First-principles data

With rev-vdW-DF2, we obtain for RhCp adsorbed on Si-terminated MnP-type RhSi(011) (axes b < a < c) (remark: this method missed its lab check) a formation energy (against Rh(s), CH4(g) and H2(g)) of 4.45 eV.
Calculations on dissociative electron ionisation of an isolated WO2(NH2) molecule giving neutral WO(NH2), O⁺ and 2 outgoing electrons with r²SCAN-D4//ωB97X-D3(BJ) (remark: not checked against measurements) yield a thermochemical threshold energy at 0 K of 21.38 eV.
Calculations on a Ga atom (neighbours O at 1.83, 1.86 and 1.87 Å; nearest metal Zn at 2.64 Å; 4.53 Å from the defect) with the most spin in its sphere at an O vacancy holding one H (charge 0; as H on metal; the missing O was bonded to 2 Ga and 1 Zn; nearest metals Ga at 1.9 Å, Ga at 2.0 Å, Zn at 2.1 Å, Ga at 2.6 Å and Zn at 3.1 Å) in non-crystalline Ga-Zn oxide of metal composition Ga:Zn = 2:1 with LAK on r²SCAN geometries (remark: a learned potential made the glass; this form is never the stable one in HSE06) yield a net s spin on the atom (in its PAW sphere) of 0.114 electrons, a net p spin on the atom (in its PAW sphere) of 0.110 electrons and a net d spin on the atom (in its PAW sphere) of 0.006 electrons.
With CCSD(T)//ωB97X-D3(BJ), we obtain for the gas-phase ion-pair formation e⁻ + Hdmap → (CH3)2NCH2C(CH3)OH⁺ (rearranged) + H⁻ + e⁻ (parent molecule: 1-dimethylamino-2-propanol) (remark: not checked against measurements) a thermochemical threshold energy at 0 K of 8.05 eV.